transition-state theory on optB88-vdW//r2SCAN+rVV10 (no better than guessing on published processes) run on clean W(110) vs. a-Si3N4, σ(NH2) = 4.3 nm⁻², σ(NH) = 4.3 nm⁻², initial uptake of MoF6 after the inhibitor 3-hexyne (100 Pa; a full layer wherever it stays), gas-phase precursor at a pressure of 10 Pa (remark: r2SCAN+rVV10 missed its lab check on sticking probabilities; first steps on ideal surfaces, not a film's selectivity; one patch of a glass that a learned potential made; the limits are for a further step that takes 1 s or no time; the slab has a lower form; this approach missed its lab check on selectivity; uptake on W(110) is rough) finished: lower bound on the base-10 logarithm of the uptake rate on W(110) relative to Si3N4 at 250 °C = -4.7, lower bound on the base-10 logarithm of the uptake rate on W(110) relative to Si3N4 at 400 °C = -5.9, lower bound on the base-10 logarithm of the uptake rate on W(110) relative to Si3N4 at 550 °C = -7.9, upper limit of the common logarithm of the uptake rate on W(110) divided by that on Si3N4, 250 °C = 0.5, upper limit of the common logarithm of the uptake rate on W(110) divided by that on Si3N4, 400 °C = 1.7, upper limit of the common logarithm of the uptake rate on W(110) divided by that on Si3N4, 550 °C = 2.0